At the HSE06 level, Pb₄Mg₂Se₅Te (P-3m1, No. 164) (+2.4% biaxial strain in the (11-20) plane) shows a relative change in the (11-20) interplanar spacing of -1.943 %.
At the HSE06 level, MoWN₄ (P-6m2, No. 187) (+2% biaxial strain in the (11-20) plane) shows a relative change in the (11-20) interplanar spacing of -1.189 %.
According to r2SCAN, In₃Ga₂BSb₆ (P3m1, No. 156) (-1% biaxial strain in the (11-20) plane) has a relative change in the (11-20) interplanar spacing of 0.784 %.
According to r2SCAN, BeCd₅Te₆ (P3m1, No. 156) (-2.4% biaxial strain in the (11-20) plane) has a relative change in the (11-20) interplanar spacing of 2.810 %.